DFT results

formula; symmetry; system; functional; (0/+1) thermodynamic transition level above the valence band edge [eV]; (0/+1) thermodynamic transition level below the conduction band edge [eV]
monoclinic Cu2HgGeSeS3; Cm; Ni substituting for Cu (NiCu); hybrid DFT (HSE06); 0.47; 0.47